Simulation summary

Q: What does r²SCAN give for Ba₃Al₂Ge₄ (space group C2/m)?
A: The formation energy from the elements is -0.61 eV/atom.

Q: What does r²SCAN+rVV10 give for C₁₄H₁₀BrNO₂ (space group P-1)?
A: The formation energy from the elements is -0.12 eV/atom.

Q: What does r²SCAN give for Ba₃CeRe₂N₈ (space group P-3m1)?
A: The formation energy from the elements is -1.05 eV/atom.

Task: estimate the r²SCAN result for CaNiZn4 (space group Pmma).
Answer: formation energy from the elements -0.23 eV/atom

Task: estimate the r²SCAN+rVV10 result for Y(OH)₂Cl (space group P2₁/m).
Answer: formation energy from the elements -2.36 eV/atom

Q: What does r²SCAN give for Ta₄CoRh₅ (space group P-1)?
A: The formation energy from the elements is -0.45 eV/atom.

Q: What does r²SCAN+rVV10 give for AgIn₅Se₄S₄ (space group P-42m)?
A: The formation energy from the elements is -0.64 eV/atom.

Q: What does r²SCAN give for CaZnGa (space group P6₃/mmc)?
A: The formation energy from the elements is -0.46 eV/atom.

Task: estimate the r²SCAN result for SrLaSn₆ (space group R-3m).
Answer: formation energy from the elements -0.46 eV/atom

Task: estimate the r²SCAN result for TiV₄Mo (space group P2₁/m).
Answer: formation energy from the elements -0.05 eV/atom

Task: estimate the r²SCAN result for Ca2Y3Pt2 (space group C2/m).
Answer: formation energy from the elements -0.79 eV/atom

Task: estimate the r²SCAN result for Li₂GaAlS₄ (space group I-4).
Answer: formation energy from the elements -1.33 eV/atom

Q: What does r²SCAN give for Ba₈Zn₂In₃ (space group P2/m)?
A: The formation energy from the elements is -0.29 eV/atom.

Task: estimate the r²SCAN result for ScAg₂Al (space group P6₃/mmc).
Answer: formation energy from the elements -0.27 eV/atom

Task: estimate the r²SCAN result for Sr₃MgIrO₆ (space group R-3c).
Answer: formation energy from the elements -2.50 eV/atom

Task: estimate the r²SCAN result for Sr2Ag3Zn5 (space group Ibam).
Answer: formation energy from the elements -0.21 eV/atom

Q: What does r²SCAN+U+rVV10 give for C₁₀H₂₆Co₃N₄O₂₀P₄ (space group P-1)?
A: The formation energy from the elements is -0.95 eV/atom.

Task: estimate the r²SCAN result for Sc₃CoB₇ (space group Cmcm).
Answer: formation energy from the elements -0.78 eV/atom

Q: What does r²SCAN give for Hf3Ru2Cu (space group P4/mmm)?
A: The formation energy from the elements is -0.60 eV/atom.

Q: What does r²SCAN+rVV10 give for C16H13Cl2N3S (space group C2/c)?
A: The formation energy from the elements is -0.03 eV/atom.

Task: estimate the r²SCAN result for Ba₃Zn₅ (space group C2/m).
Answer: formation energy from the elements -0.14 eV/atom

Task: estimate the r²SCAN+rVV10 result for KPaP₂ (space group R-3m).
Answer: formation energy from the elements -1.04 eV/atom

Q: What does r²SCAN give for BaYGe₄N₇ (space group P6₃mc)?
A: The formation energy from the elements is -0.72 eV/atom.

Q: What does r²SCAN give for Y₂Zn₇Al (space group P-4m2)?
A: The formation energy from the elements is -0.39 eV/atom.

Task: estimate the r²SCAN result for Zr9Mo4Pd (space group P63/mmc).
Answer: formation energy from the elements -0.15 eV/atom

Q: What does r²SCAN give for Ac2H4Te (space group R-3m)?
A: The formation energy from the elements is -1.03 eV/atom.

Q: What does r²SCAN give for Ca₂PdAg₃ (space group Cm)?
A: The formation energy from the elements is -0.37 eV/atom.

Task: estimate the r²SCAN result for ScZrTi (space group P-6m2).
Answer: formation energy from the elements 0.07 eV/atom

Q: What does r²SCAN+rVV10 give for Fr₂NaInSb₂ (space group Ibam)?
A: The formation energy from the elements is -0.61 eV/atom.

Q: What does r²SCAN give for ScZr₅ (space group Amm2)?
A: The formation energy from the elements is 0.00 eV/atom.

Q: What does r²SCAN+rVV10 give for magnesium thioindate (space group I-42m)?
A: The formation energy from the elements is -0.99 eV/atom.

Task: estimate the r²SCAN result for FeRh₆Zn (space group P4/mmm).
Answer: formation energy from the elements -0.12 eV/atom